Simulation summary

Calculations on Ag on the Al site in aluminium nitride (AlN) (charge +1, spin 3/2, about C3v symmetry, nucleus: Ag with 4 N at 2.12 to 2.13 Å, part of the defect and with the most spin) with r²SCAN on HSE06 geometries (remark: transition-metal guests' couplings missed their lab check; the orbital term is left out, and may be large) yield an axial ¹⁰⁷Ag hyperfine coupling b (A∥ = a + 2b) of 0.61 MHz.
With HSE, we obtain for Ag on Ga's site in beta-Ga2O3 (C2/m) (charge 0, spin 1, on the Ga site with 6 O at a mean 2.00 Å, about Cs symmetry, nucleus: Ag with 6 O at 2.08 to 2.18 Å, part of the defect and with the most spin) (remark: transition-metal guests' couplings missed their lab check; the orbital term is left out, and may be large) an axial ¹⁰⁷Ag hyperfine coupling b (A∥ = a + 2b) of 3.01 MHz.